Calculated properties

Compound, Space group, System, Method, Remark, Result
Ca2F6Sr, #162, +1.6% equibiaxial strain in (0001), HSE06, -, mean atomic volume 17.1 Å3/atom
LiSbSn, #156, -, vdW-DF-C09, doubtful: it relaxed to a cell whose proportions differ from the given one's by over 8%, wavenumber of the lowest-lying optical phonon at the Brillouin zone centre (negative if imaginary) 136.8 cm⁻¹